Formula	Space group	Method	Density [g/cm³]	Energy above competing phases [meV/atom]	Cohesive energy [eV/atom]
Ba6La2Al4O15	Cc	r2SCAN	5.76	9	6.11